V$_2$MgO$_2$F$_6$ (space group P1) | r²SCAN+U | second-order elastic constant C$_{11}$ 73.1 GPa | second-order elastic constant C$_{12}$ 16.8 GPa | second-order elastic constant C$_{13}$ 23.8 GPa | second-order elastic constant C$_{22}$ 73.1 GPa | second-order elastic constant C$_{23}$ 27.3 GPa | second-order elastic constant C$_{33}$ 61.7 GPa